Simulation summary

With HSE, we obtain for the (210) surface of Ba2MnUO6 [Fm-3m] (ending in O (out of MnUO4) over Ba2O (out of Ba2O2) and MnUO4, from the bulk band edges) a CBM depth below vacuum of 1.9 eV.

Calculations on the (1 0 -1) face of monoclinic Sr2CaWO6 (O-terminated, with O beneath, from the bulk band edges) with HSE yield a CBM depth below vacuum of 2.1 eV.

Calculations on the (010) surface of orthorhombic MgSiN2 [Pna21] (ending in N over MgSi, from the bulk band edges) with r²SCAN yield a CBM depth below vacuum of 1.1 eV.

With HSE, we obtain for the (1 1 0) face of β-iron disilicide (Si-terminated, with Si and Si beneath, from the bulk band edges) a CBM depth below vacuum of 3.5 eV.

Calculations on the (0 0 1) face of RbCr3S5 (rubidium chromium sulfide) [No. 12] (terminated by half a plane of Cr, with S beneath, from the bulk band edges) with r²SCAN yield a CBM depth below vacuum of 3.1 eV.

With HSE, we obtain for the (2 0 -1) face of Y4N2Te2Se [No. 12] (terminated by half a plane of Se, with YTe beneath, from the bulk band edges) a CBM depth below vacuum of 3.9 eV.

With r²SCAN+rVV10, we obtain for the (100) surface of Ba2TiS4 [Pnma] (ending in S (out of BaS) over Ba (out of BaS), Ba, 2 S, S, Ti, Ti, S, 2 S, Ba, BaS, BaS and Ba, from the bulk band edges) a CBM depth below vacuum of 2.5 eV.

Calculations on the (1 1 1) face of diamond cubic silicon [No. 227] (Si-terminated, with Si beneath, from the bulk band edges) with HSE yield a CBM depth below vacuum of 4.1 eV. Measurements on it find an electron affinity of 4.01 eV (single crystal, (111) face, photoelectric threshold minus gap).